First-principles data

Q: What does r2SCAN give for CaAgAu4In2 (R-3m)?
A: The σ_abs/V for a small spherical nanoparticle in water at λ = 400–700 nm is 20 μm²/μm³ and the σ_abs/V for a small spherical nanoparticle in water at λ = 700–1350 nm is 2.5 μm²/μm³.

Q: What does r2SCAN give for HfTcSn (I4/mmm)?
A: The σ_abs/V for a small spherical nanoparticle in water at λ = 400–700 nm is 9.1 μm²/μm³ and the σ_abs/V for a small spherical nanoparticle in water at λ = 700–1350 nm is 2.8 μm²/μm³.

Q: What does r²SCAN+rVV10 give for K2TlTeS (P2_1/m)?
A: The σ_abs/V for a small spherical nanoparticle in water at λ = 400–700 nm is 9.0 μm²/μm³ and the σ_abs/V for a small spherical nanoparticle in water at λ = 700–1350 nm is 12 μm²/μm³.

Task: estimate the r2SCAN result for LaRuAl11 (C2/m).
Answer: σ_abs/V for a small spherical nanoparticle in water at λ = 400–700 nm 10 μm²/μm³ and σ_abs/V for a small spherical nanoparticle in water at λ = 700–1350 nm 2.7 μm²/μm³

Task: estimate the r²SCAN+rVV10 result for Ba4Rh2AgZn (P-6m2).
Answer: σ_abs/V for a small spherical nanoparticle in water at λ = 400–700 nm 23 μm²/μm³ and σ_abs/V for a small spherical nanoparticle in water at λ = 700–1350 nm 10 μm²/μm³

Q: What does r2SCAN give for Ni2FeGe (P4/mmm)?
A: The σ_abs/V for a small spherical nanoparticle in water at λ = 400–700 nm is 13 μm²/μm³ and the σ_abs/V for a small spherical nanoparticle in water at λ = 700–1350 nm is 3.0 μm²/μm³.

Task: estimate the r2SCAN result for HoPdTl (P-62m).
Answer: σ_abs/V for a small spherical nanoparticle in water at λ = 400–700 nm 15 μm²/μm³ and σ_abs/V for a small spherical nanoparticle in water at λ = 700–1350 nm 5.8 μm²/μm³

Q: What does r2SCAN give for Sr2PdCu4Ga3 (P-4m2)?
A: The σ_abs/V for a small spherical nanoparticle in water at λ = 400–700 nm is 28 μm²/μm³ and the σ_abs/V for a small spherical nanoparticle in water at λ = 700–1350 nm is 4.3 μm²/μm³.

Task: estimate the r2SCAN result for MgAg4Sb (C2/m).
Answer: σ_abs/V for a small spherical nanoparticle in water at λ = 400–700 nm 15 μm²/μm³ and σ_abs/V for a small spherical nanoparticle in water at λ = 700–1350 nm 2.8 μm²/μm³

Task: estimate the r2SCAN result for TaCu2Zn3 (P4/mmm).
Answer: σ_abs/V for a small spherical nanoparticle in water at λ = 400–700 nm 18 μm²/μm³ and σ_abs/V for a small spherical nanoparticle in water at λ = 700–1350 nm 5.2 μm²/μm³

Q: What does r2SCAN give for Ca3YPt8 (R3m)?
A: The σ_abs/V for a small spherical nanoparticle in water at λ = 400–700 nm is 17 μm²/μm³ and the σ_abs/V for a small spherical nanoparticle in water at λ = 700–1350 nm is 5.4 μm²/μm³.

Q: What does r2SCAN give for LaAg2Zn3 (P6/mmm)?
A: The σ_abs/V for a small spherical nanoparticle in water at λ = 400–700 nm is 26 μm²/μm³ and the σ_abs/V for a small spherical nanoparticle in water at λ = 700–1350 nm is 5.3 μm²/μm³.

Task: estimate the r2SCAN result for ScZr3O (Pm-3m).
Answer: σ_abs/V for a small spherical nanoparticle in water at λ = 400–700 nm 14 μm²/μm³ and σ_abs/V for a small spherical nanoparticle in water at λ = 700–1350 nm 5.2 μm²/μm³

Q: What does r2SCAN give for Ti5Ge3 (P6_3/mcm)?
A: The σ_abs/V for a small spherical nanoparticle in water at λ = 400–700 nm is 16 μm²/μm³ and the σ_abs/V for a small spherical nanoparticle in water at λ = 700–1350 nm is 4.4 μm²/μm³.

Q: What does r2SCAN give for TbNb6Sn6 (P6/mmm)?
A: The σ_abs/V for a small spherical nanoparticle in water at λ = 400–700 nm is 13 μm²/μm³ and the σ_abs/V for a small spherical nanoparticle in water at λ = 700–1350 nm is 4.6 μm²/μm³.

Q: What does r2SCAN give for ordered Zr2Se2.5S0.5 (C2/m)?
A: The σ_abs/V for a small spherical nanoparticle in water at λ = 400–700 nm is 21 μm²/μm³ and the σ_abs/V for a small spherical nanoparticle in water at λ = 700–1350 nm is 3.8 μm²/μm³.

Task: estimate the r2SCAN result for La3Ni4Zn2 (C2/m).
Answer: σ_abs/V for a small spherical nanoparticle in water at λ = 400–700 nm 15 μm²/μm³ and σ_abs/V for a small spherical nanoparticle in water at λ = 700–1350 nm 5.1 μm²/μm³

Q: What does r2SCAN give for CaY2Rh3 (P4/mmm)?
A: The σ_abs/V for a small spherical nanoparticle in water at λ = 400–700 nm is 27 μm²/μm³ and the σ_abs/V for a small spherical nanoparticle in water at λ = 700–1350 nm is 5.9 μm²/μm³.

Task: estimate the r2SCAN result for Ni20Sn3B6 (Fm-3m).
Answer: σ_abs/V for a small spherical nanoparticle in water at λ = 400–700 nm 17 μm²/μm³ and σ_abs/V for a small spherical nanoparticle in water at λ = 700–1350 nm 5.9 μm²/μm³

Task: estimate the r2SCAN result for Nb14WGe (Cmmm).
Answer: σ_abs/V for a small spherical nanoparticle in water at λ = 400–700 nm 12 μm²/μm³ and σ_abs/V for a small spherical nanoparticle in water at λ = 700–1350 nm 3.7 μm²/μm³

Q: What does r2SCAN give for ScTi2Ni9 (P4/mmm)?
A: The σ_abs/V for a small spherical nanoparticle in water at λ = 400–700 nm is 7.9 μm²/μm³ and the σ_abs/V for a small spherical nanoparticle in water at λ = 700–1350 nm is 1.8 μm²/μm³.

Q: What does r2SCAN give for La5RhAg4 (P4/mmm)?
A: The σ_abs/V for a small spherical nanoparticle in water at λ = 400–700 nm is 22 μm²/μm³ and the σ_abs/V for a small spherical nanoparticle in water at λ = 700–1350 nm is 8.4 μm²/μm³.

Q: What does r2SCAN give for MgHfPd3 (Cm)?
A: The σ_abs/V for a small spherical nanoparticle in water at λ = 400–700 nm is 14 μm²/μm³ and the σ_abs/V for a small spherical nanoparticle in water at λ = 700–1350 nm is 7.2 μm²/μm³.

Task: estimate the r2SCAN result for La2Pd3P (Fmmm).
Answer: σ_abs/V for a small spherical nanoparticle in water at λ = 400–700 nm 17 μm²/μm³ and σ_abs/V for a small spherical nanoparticle in water at λ = 700–1350 nm 5.6 μm²/μm³